formula & system & theory & remark & mean energy of the Sb p level in the valence band (above the valence band edge) [eV] & bottom of the Sb p level in the valence band (above the valence band edge) [eV] & top of the Sb p level in the valence band (above the valence band edge) [eV] & filling of the Sb p level in the valence band [%] & share on Sb of the Sb p level in the valence band [%] \\
\hline
Sb-doped 3C-SiC (F-43m) with 6.25% of the C sites substituted (3.0×10²¹ cm⁻³) & periodic dopants in the neutral charge state, lattice vectors of the r2SCAN-relaxed undoped host, spin-orbit effects omitted & LAK on r²SCAN geometries & not checked against measurements & -0.59 & -1.13 & -0.08 & 100 & 35 \\